crystal; space group; system; functional; remark; ²⁹Si a_iso [MHz]; ²⁹Si anisotropic hyperfine parameter b (with A∥ = a + 2b) [MHz]
4H-SiC; -; silicon vacancy next to an oxygen dopant on a carbon site, 4H polytype, charge +1, spin 3/2, on the hexagonal site of C and the quasi-cubic site of Si, about Cs symmetry, nucleus: Si with 4 C at 1.85 to 1.89 Å, 1.85 Å from the atom with the most spin, mean of 4 alike; DD-PBE0 on HSE06 geometries; "a state with opposed spins is lower; not HSE06's ground state; the isotropic part lacks core polarization"; 9.80; 0.24
α-quartz SiO2; #154; hydrogen interstitial next to a silicon vacancy, charge -2, spin 1/2, about C1 symmetry, nucleus: Si with 4 O at 1.60 to 1.68 Å, 3.86 Å from the atom with the most spin; DD-PBE0 on HSE06 geometries; the isotropic part lacks core polarization; -1.94; -0.52
beta-Si3N4; #176; iron interstitial, charge +2, spin 2, about Ci symmetry, nucleus: Si with 4 N at 1.72 to 1.78 Å, 3.47 Å from the atom with the most spin, mean of 2 alike, the 3rd highest in isotropic coupling's size of 3 such; HSE06; the isotropic part lacks core polarization; -0.12; -0.35
diamond cubic Si; Fd-3m; Zn on Si's site next to Zn on Si's site, charge +1, spin 1/2, about C2h symmetry, nucleus: Si with 4 Si at 2.35 to 2.36 Å, 5.9 Å from the atom with the most spin, mean of 4 alike; HSE06; "probably depends on the cell's size; sensitive to the k-mesh; rough, as it's sensitive to the k-mesh; the isotropic part lacks core polarization"; -1.09; -1.27